Simulation summary

When Cu diffusion along the (21-31) twin boundary in hcp Ru is calculated with PBEsol (remark: the same calculation in r2SCAN missed its lab check), the segregation energy relative to the most stable site in bulk Ru (negative = favourable) is -0.74 eV.